Computed values

(10-11)-oriented In₄Sr₂Ba₃ surface (space group P-3m1, #164), 13.8-Å-thick slab
functional: GGA-PBEsol
work function: 2.38 eV

(010)-oriented Mg₂SSe surface (space group Pmmn, #59), 21.3-Å-thick slab
functional: HSE
electron affinity: 2.68 eV